When BaNbS3 (21-30) (space group P63/mmc) is calculated with r2SCAN+rVV10, the E_vac − E_F is 4.00 eV.
We ran BEEF-vdW against the same mixture relaxed again on AgPt5Si (space group P4/mmm) (compare: mixture) and found that its formation energy from competing phases (BEEF-vdW) is 35 meV atom⁻¹.
When CaO5Te2 (space group P21/c) is calculated with r2SCAN+rVV10, the rigidity modulus is 20 GPa and the E-modulus is 50 GPa.
When a He interstitial defect (He_i) in Nd3SbTe2 (space group Immm) is calculated with r2SCAN+rVV10 (remark: 4f moments left out), the He binding energy (one added atom) is -1.37 eV, the effective volume of one added helium atom is 8.3 Å³ and the change in the cell's net magnetic moment due to a single helium interstitial is 0.00 μB.
When the (100) surface of BaGd2O4 (space group Pnma) is calculated with r²SCAN, the specific surface energy is 0.93 J/m^2.
When BO6V3 (space group Pnma) (element: V) is calculated with PBEsol+U+V (U and V by linear response), the PBEsol+U+V band gap is 3.17 eV.
We ran r²SCAN on RhSiY2 (space group Amm2) and found that its net magnetic moment μ is 0.00 μ_B/atom.
We ran HSE06 on PbZn15Ta8N24 (space group P1) and found that its enthalpy of formation is -0.52 eV per atom.